Computed values

We ran r2SCAN on trigonal O3W (10-10) [P31m, no. 157] and found that its surface energy γ is 0.48 J/m².
When tetragonal Os4SiSnTi2 (100) [P4/mmm, no. 123] is calculated with r2SCAN, the surface energy γ is 2.47 J/m².
We ran r2SCAN on the (0001) surface of Li2BaSrSb2 [P-3m1] and found that its surface energy γ is 0.70 J/m².
When orthorhombic BIrPt (001) [Pnma, no. 62] is calculated with r²SCAN+rVV10, the surface energy γ is 2.17 J/m².
When the (111) surface of NiCu2N [P4/mmm] is calculated with r2SCAN, the surface energy γ is 0.75 J/m².
We ran r²SCAN+rVV10 on trigonal LaO (01-13) [P-3m1, no. 164] and found that its surface energy γ is 0.86 J/m².
When trigonal Al2S3Tl (0001) [P-3m1, no. 164] (alt. termination) is calculated with r2SCAN, the surface energy γ is 0.03 J/m².
We ran r2SCAN on the (0001) surface of CsTi12Mo3C12O6 [P-62m] and found that its surface energy γ is 0.35 J/m².
We ran r2SCAN on tetragonal Ca3Lu8O16Sr (001) [P-4m2, no. 115] (remark: may be polar) and found that its surface energy γ is 1.66 J/m².
We ran r2SCAN on the (311) surface of ThScCu4 [F-43m] and found that its surface energy γ is 1.36 J/m².
We ran r2SCAN on tetragonal GaLi5N4Zn2 (123) [I-4, no. 82] (remark: may be polar) and found that its surface energy γ is 1.22 J/m².
When rhombohedral F9NaO3Rb4SnW (10-11) [R3m, no. 160] is calculated with r2SCAN, the surface energy γ is 0.37 J/m².